HSE06 hybrid DFT run on VPaBa2O6 (Fm-3m) finished: calculated smallest direct gap = 2.62 eV, bandgap calculated with spin–orbit coupling (SOC) = 2.60 eV
r2SCAN meta-GGA run on HgAgSF (Pmma) finished: calculated smallest direct gap = 1.35 eV, bandgap calculated with spin–orbit coupling (SOC) = 1.11 eV
HSE06 hybrid DFT run on IrBa4O6 (R-3c) finished: calculated smallest direct gap = 1.56 eV
HSE06 hybrid DFT run on CuLi4I5 (R3m) finished: calculated smallest direct gap = 3.50 eV, bandgap calculated with spin–orbit coupling (SOC) = 3.32 eV, calculated minimum direct band gap with spin-orbit coupling = 3.32 eV
HSE06 hybrid DFT run on PbYGaCl6 (P42nm) finished: calculated smallest direct gap = 4.03 eV, bandgap calculated with spin–orbit coupling (SOC) = 3.38 eV, calculated minimum direct band gap with spin-orbit coupling = 3.46 eV
HSE06 hybrid DFT run on MgZr(BO3)2 (R-3) finished: calculated smallest direct gap = 6.17 eV, bandgap calculated with spin–orbit coupling (SOC) = 6.07 eV
HSE06 hybrid DFT run on BeMgO2 (Pna2_1) finished: calculated smallest direct gap = 6.55 eV, bandgap calculated with spin–orbit coupling (SOC) = 6.55 eV
GW (G₀W₀@r2SCAN) run on Ca5Se4S (Immm) finished: calculated smallest direct gap = 4.27 eV, Z_VBM = 0.79, QP renormalization factor Z_CBM = 0.81, bandgap calculated with spin–orbit coupling (SOC) = 3.92 eV, calculated minimum direct band gap with spin-orbit coupling = 4.17 eV
HSE06 hybrid DFT run on YAcF6 (P42/m) finished: calculated smallest direct gap = 9.21 eV, bandgap calculated with spin–orbit coupling (SOC) = 9.06 eV, calculated minimum direct band gap with spin-orbit coupling = 9.06 eV
r2SCAN meta-GGA run on Pb6O10B3F (Pbcm) finished: calculated smallest direct gap = 3.30 eV, bandgap calculated with spin–orbit coupling (SOC) = 3.11 eV
HSE06 hybrid DFT run on RbKBr2 (R-3m) finished: calculated smallest direct gap = 5.59 eV, bandgap calculated with spin–orbit coupling (SOC) = 5.41 eV, calculated minimum direct band gap with spin-orbit coupling = 5.41 eV
r2SCAN+rVV10 run on LaCs3Br6 (C2/c) finished: calculated smallest direct gap = 4.40 eV
HSE06 hybrid DFT run on Al2ZnS4 (Pm) finished: calculated smallest direct gap = 3.03 eV, bandgap calculated with spin–orbit coupling (SOC) = 3.03 eV; vs observed: Al2ZnS4 (layered hexagonal): band gap 4.36 eV
HSE06 hybrid DFT run on TaAg3Se3S (R3m) finished: calculated smallest direct gap = 3.00 eV, bandgap calculated with spin–orbit coupling (SOC) = 2.47 eV, calculated minimum direct band gap with spin-orbit coupling = 2.95 eV
HSE06 hybrid DFT run on SrSn2Cl6·5H2O (C2/c) finished: calculated smallest direct gap = 4.89 eV, bandgap calculated with spin–orbit coupling (SOC) = 4.74 eV, calculated minimum direct band gap with spin-orbit coupling = 4.81 eV
HSE06 hybrid DFT run on CoMg2Na3O6 (C2/m) finished: calculated smallest direct gap = 2.17 eV